Computed values

Compound, System, Functional, Remark, Result
"freestanding Hf₀.₅Zr₀.₅O₂ membrane with (111) faces and 5 cation layers, derived from the monoclinic P21/c polymorph", "alternating Hf/Zr layers, coverage of 4 HF per 49 Å² surface cell on each side", r²SCAN+rVV10, not checked against measurements; sensitive to the arrangement of H, "avg. O bond length (O CN = 4, lower-E_vac side) 2.19 Å; average Bader charge of 4-fold cation-coordinated oxygen at the lower-vacuum-level surface -1.35 e; average bond length d of OH with 2 cation neighbors on the lower-vacuum-level side 2.13 Å; mean net charge per OH from Bader analysis (bound to 2 cations, lower-vacuum-level face) -0.64 e; average bond length d of OH with 3 cation neighbors on the lower-vacuum-level side 2.25 Å; mean net charge per OH from Bader analysis (bound to 3 cations, lower-vacuum-level face) -0.68 e"
a free-standing (111) film of 5 cation layers cut from polar orthorhombic (Pca21) HfO2, "polar axis c, with 1 × (F⁻ added on the positive face and O replaced by F on the negative face) per 45 Å² cell", r²SCAN+rVV10, not checked against measurements, mean M–(μ_4-O) bond distance on the face with positive bound charge 2.17 Å; average Bader charge of O_4c on the P+ surface -1.35 e
"freestanding ZrO₂ membrane with (010) faces and 6 cation layers, derived from the monoclinic P21/c polymorph", "27 Å² surface cell, 2 O swapped for NH on each of the top and bottom faces", r²SCAN+rVV10, not checked against measurements, average bond length of 4-fold coordinated surface O 2.24 Å; Bader partial charge averaged over surface oxygen atoms bridging 4 cations -1.39 e